{"compound": "rutile GeO2", "space_group": "P42/mnm", "system": "As on Ge's site next to a vacancy of Ge", "method": "r2SCAN meta-GGA", "remark": "As_Ge–v_Ge can rearrange into a lower defect; v_Ge(-4) may not be converged; v_Ge can rearrange into a lower defect", "binding energy (positive if they attract) (As_Ge(+1) + v_Ge(-4) → As_Ge–v_Ge(-3)) [eV]": 1.90}
{"compound": "zirconium silicate", "space_group": "I41/amd, no. 141", "system": "complex of substitutional nitrogen on the oxygen site and substitutional lanthanum on the zirconium site (N_{O}–La_{Zr})", "method": "HSE06 hybrid DFT", "binding energy (positive if they attract) (Fermi level at mid-gap) [eV]": -0.62, "binding energy (positive if they attract) (Fermi level at the host's own trapped electron's level) [eV]": -0.62, "binding energy (positive if they attract) (between neutral defects) [eV]": 1.38}
{"compound": "beta-silicon nitride", "system": "complex of substitutional germanium on the silicon site and substitutional aluminum on the silicon site (Ge_{Si}–Al_{Si})", "method": "PBE0", "binding energy (positive if they attract) (Al_Si(0) + Ge_Si(0) → Al_Si–Ge_Si(0)) [eV]": -0.06, "binding energy (positive if they attract) (Al_Si(-1) + Ge_Si(0) → Al_Si–Ge_Si(-1)) [eV]": -0.05}
{"compound": "2H-tungsten diselenide", "space_group": "P63/mmc, no. 194", "system": "complex of substitutional phosphorus on the selenium site and substitutional molybdenum on the tungsten site (P_{Se}–Mo_{W})", "method": "r2SCAN meta-GGA", "binding energy (positive if they attract) (Mo_W(0) + P_Se(0) → Mo_W–P_Se(0)) [eV]": -0.02, "binding energy (positive if they attract) (Mo_W(0) + P_Se(-1) → Mo_W–P_Se(-1)) [eV]": -0.01}
{"compound": "monoclinic zirconia", "space_group": "P21/c, no. 14", "system": "complex of substitutional titanium on the zirconium site and substitutional fluorine on the oxygen site (Ti_{Zr}–F_{O})", "method": "HSE06 hybrid DFT", "remark": "the host may rearrange around Ti_Zr(+2)", "binding energy (positive if they attract) (Fermi level at the host's own trapped hole's level) [eV]": -0.16}
{"compound": "B1 magnesium oxide", "system": "complex of substitutional fluorine on the oxygen site and substitutional boron on the magnesium site (F_{O}–B_{Mg})", "method": "HSE06 hybrid DFT", "remark": "B_Mg–F_O can rearrange into a lower defect", "binding energy (positive if they attract) (B_Mg(+1) + F_O(+1) → B_Mg–F_O(+2)) [eV]": 0.36, "binding energy (positive if they attract) (B_Mg(0) + F_O(+1) → B_Mg–F_O(+1)) [eV]": 0.85, "binding energy (positive if they attract) (B_Mg(-1) + F_O(+1) → B_Mg–F_O(0)) [eV]": 1.53}
{"compound": "beta-gallium oxide", "system": "complex of substitutional indium on the gallium site and substitutional aluminum on the gallium site (In_{Ga}–Al_{Ga})", "method": "r2SCAN meta-GGA", "binding energy (positive if they attract) (Al_Ga(0) + In_Ga(0) → Al_Ga–In_Ga(0)) [eV]": 0.03}
{"compound": "θ-Al2O3", "space_group": "C2/m", "system": "Mg on Al's site next to Mg on Al's site", "method": "HSE06 hybrid DFT", "binding energy (positive if they attract) (Mg_Al(0) + Mg_Al(+1) → Mg_Al–Mg_Al(+1)) [eV]": 0.31, "binding energy (positive if they attract) (Mg_Al(0) + Mg_Al(0) → Mg_Al–Mg_Al(0)) [eV]": -0.01, "binding energy (positive if they attract) (Mg_Al(-1) + Mg_Al(0) → Mg_Al–Mg_Al(-1)) [eV]": -0.14, "binding energy (positive if they attract) (Mg_Al(-1) + Mg_Al(-1) → Mg_Al–Mg_Al(-2)) [eV]": -0.58}
{"compound": "zinc-blende SiGe", "system": "complex of substitutional antimony on the silicon site and substitutional boron on the germanium site (Sb_{Si}–B_{Ge}), an ordered alloy", "method": "HSE06 hybrid DFT", "binding energy (positive if they attract) (Fermi level at the valence band's top) [eV]": 0.47, "binding energy (positive if they attract) (Fermi level at mid-gap) [eV]": 0.47, "binding energy (positive if they attract) (Fermi level at the conduction band's bottom) [eV]": 0.47, "binding energy (positive if they attract) (between neutral defects) [eV]": 1.57}
{"compound": "monoclinic hafnium oxide", "space_group": "P21/c, no. 14", "system": "complex of substitutional indium on the hafnium site and substitutional indium on the hafnium site (In_{Hf}–In_{Hf})", "method": "HSE06 hybrid DFT", "remark": "the host may rearrange around In_Hf(+1)", "binding energy (positive if they attract) (Fermi level at the host's own trapped hole's level) [eV]": 0.79}
{"compound": "cubic scandium oxide", "space_group": "Ia-3, no. 206", "system": "scandium–oxygen divacancy (v_{Sc}–v_{O})", "method": "PBE0", "binding energy (positive if they attract) (v_O(+2) + v_Sc(-3) → v_O–v_Sc(-1)) [eV]": 2.57, "binding energy (positive if they attract) (v_O(+1) + v_Sc(-3) → v_O–v_Sc(-2)) [eV]": 1.35, "binding energy (positive if they attract) (v_O(0) + v_Sc(-3) → v_O–v_Sc(-3)) [eV]": 0.14}
{"compound": "HfSiO4", "space_group": "I41/amd", "system": "N on O's site next to a vacancy of O", "method": "PBE0", "binding energy (positive if they attract) (N_O(+1) + v_O(+2) → N_O–v_O(+3)) [eV]": 0.01, "binding energy (positive if they attract) (N_O(0) + v_O(+2) → N_O–v_O(+2)) [eV]": 0.47, "binding energy (positive if they attract) (N_O(-1) + v_O(+2) → N_O–v_O(+1)) [eV]": 1.16, "binding energy (positive if they attract) (N_O(-1) + v_O(0) → N_O–v_O(-1)) [eV]": 0.31, "binding energy (positive if they attract) (N_O(-1) + v_O(-2) → N_O–v_O(-3)) [eV]": -0.46}